rhombohedral CaSnF₆(11-20) grown on tetragonal YPO₄(110) / r²SCAN+rVV10 with HSE06 band edges / band offset VBM(CaSnF₆) − VBM(YPO₄): -2.70 eV / band offset CBM(CaSnF₆) − CBM(YPO₄): -2.60 eV
cubic RuGe(100) grown on hexagonal BaNiO₃(11-20) / r²SCAN+rVV10 with HSE06 band edges / band offset VBM(RuGe) − VBM(BaNiO₃): 2.51 eV / band offset CBM(RuGe) − CBM(BaNiO₃): -0.14 eV
cubic TaRuSb(100) grown on tetragonal Sr₂TiO₄(001) / r²SCAN+rVV10 with HSE06 band edges / band offset VBM(TaRuSb) − VBM(Sr₂TiO₄): 2.17 eV / band offset CBM(TaRuSb) − CBM(Sr₂TiO₄): -0.12 eV
tetragonal GeO₂(100) grown on tetragonal Rb₂HgO₂(001) / r²SCAN+rVV10 with HSE06 band edges / band offset VBM(GeO₂) − VBM(Rb₂HgO₂): -3.21 eV / band offset CBM(GeO₂) − CBM(Rb₂HgO₂): -2.86 eV
tetragonal ZnSnAs₂(110) grown on tetragonal AlGaAs₂(100) [zincblende (110)] / HSE (remark: not checked against measurements) / band offset VBM(ZnSnAs₂) − VBM(AlGaAs₂): 0.35 eV / band offset CBM(ZnSnAs₂) − CBM(AlGaAs₂): -0.75 eV
P212121 Ag2GeO3(010) on P42/mnm TiO2(101) / r²SCAN+rVV10 with HSE06 band edges / band offset VBM(Ag₂GeO₃) − VBM(TiO₂): 0.25 eV / band offset CBM(Ag₂GeO₃) − CBM(TiO₂): -1.89 eV
tetragonal AlInAs₂(001) [zincblende (100)] grown on cubic InP(100), fit 2 / r²SCAN+rVV10 with dielectric-dependent hybrid r²SCAN band edges (remark: not checked against measurements) / band offset VBM(AlInAs₂) − VBM(InP): 0.19 eV / band offset CBM(AlInAs₂) − CBM(InP): 0.25 eV
trigonal Ge₂As₂Te₅(0001) grown on cubic HfO₂(111) / r²SCAN+rVV10 with HSE06 band edges / band offset VBM(Ge₂As₂Te₅) − VBM(HfO₂): 3.06 eV / band offset CBM(Ge₂As₂Te₅) − CBM(HfO₂): -1.92 eV